{"formula": "Co2LiSn", "sg": "Fm-3m", "case": "on the lattice of Co2FeSn", "xc": "r2SCAN", "net magnetic moment μ [μ_B/atom]": 0.00}
{"formula": "PdMn7", "sg": "Fm-3m", "xc": "HSE06", "remark": "doubtful: the cells may be in different spin or electronic states, so their differences needn't come from the stated change", "net magnetic moment μ [μ_B/atom]": 3.19}
{"formula": "Sc2RuCo3", "sg": "R-3m", "xc": "LDA", "net magnetic moment μ [μ_B/atom]": 0.01}
{"formula": "IrCo4", "sg": "I4/m", "xc": "PBEsol", "net magnetic moment μ [μ_B/atom]": 1.03}
{"formula": "BaMn2Bi2", "sg": "P-3m1", "xc": "HSE06", "remark": "not the ground state", "net magnetic moment μ [μ_B/atom]": 2.00}
{"formula": "CoNiAg4", "sg": "P4/mmm", "case": "on the lattice of CoNiCu4", "xc": "HSE06", "net magnetic moment μ [μ_B/atom]": 0.41}
{"formula": "VHfS3Se", "sg": "P3m1", "xc": "MGGAC", "net magnetic moment μ [μ_B/atom]": 0.17}
{"formula": "Mn2BiS", "sg": "C2/m", "xc": "HSE06", "net magnetic moment μ [μ_B/atom]": 2.33}